DFT results

Calculations on La2Ni3AgSn4 in P-4m2 with DFT-r2SCAN yield a field gradient Vzz (La) of 4.18 ×10²¹ V/m², a field gradient's asymmetry (La) of 0.30, a quadrupole coupling size (La) of 20.8 MHz, a highest NQR line (La) of 4.43 MHz, a field gradient Vzz (Ag) of -1.29 ×10²¹ V/m² and a field gradient's asymmetry (Ag) of 0.00.

Calculations on hexagonal GdAgSn in P6$_3$mc with DFT-r2SCAN yield a magnetic moment of 0.00 μB per atom.

Calculations on orthorhombic Ca$_2$ZnHfS$_5$ in Cmc2$_1$ with DFT-HSE06 yield a calculated band gap of 1.96 eV.

With DFT-r2SCAN, we obtain for monoclinic Mg$_2$Pd$_8$Al in C2/m a field gradient Vzz (Mg) of -0.42 ×10²¹ V/m², a field gradient's asymmetry (Mg) of 0.18, a quadrupole coupling size (Mg) of 2.00 MHz, a highest NQR line (Mg) of 0.596 MHz, a field gradient Vzz (Al) of -0.95 ×10²¹ V/m² and a field gradient's asymmetry (Al) of 0.94.